Calculated properties

compound  space group  method  heat of formation [eV per atom]
lutetium hydroxide  P63  r2SCAN+D4  -2.08
MnCrO2(OH)2  Cc  r2SCAN+U  -1.79